| crystal | space group | case | method | remark | result |
|---|---|---|---|---|---|
| cubic CaSiO3 perovskite | Pm-3m | Co substituting for Ca, 1 in 7 | DFT (r2SCAN) | - | net spin magnetic moment per cell 3 μB; highest spin magnetic moment among all atomic sites 2.703 μB |
| Cd2Zn2Se3Te | Pm | As substituting for Se (site 5 of 6), 1 in 12 | DFT (r2SCAN) | doubtful | net spin magnetic moment per cell 0.333 μB; highest spin magnetic moment among all atomic sites 0.109 μB |
| CrPd₁₄Ga | P4/mmm | neutral Pd vacancy (V_{Pd}) (site 2 of 5), 32-atom cell | DFT (r2SCAN) | doubtful | net spin magnetic moment per cell 4.612 μB |
| WMo₂Se₄Te₂ | - | Bi dopant on a Se site (Bi_{Se}) (site 2 of 4) in a sheet, 1 in 12 | DFT (r2SCAN) | - | net spin magnetic moment per cell 1 μB; highest spin magnetic moment among all atomic sites 0.282 μB |